First-principles data

Formula	Symmetry	Theory	Atomic volume [Å³ per atom]
tetragonal CuBaGe3	I4mm	PET-OMat-S (machine-learned potential)	21.8